crystal; symmetry; functional; Bader volume averaged over Np sites [Å^3]; Bader volume averaged over Mo sites [Å^3]; Bader volume averaged over O sites [Å^3]
NpMoO4; Cmmm; r2SCAN+U; 15.2; 12.7; 13.0